{"compound": "Si2H6(ads) on O-precovered Ru(10-15) with an O areal density of 8.9 × 10^14 cm⁻²", "system": "periodic surface cell of 1.35 square nanometres", "method": "RPBE//rev-vdW-DF2", "remark": "the same calculation in rev-vdW-DF2 missed its lab check on clean surfaces; it may split as it lands; the search may have missed a lower arrangement of the layer", "adsorption energy (negative if bound) [eV]": 0.03}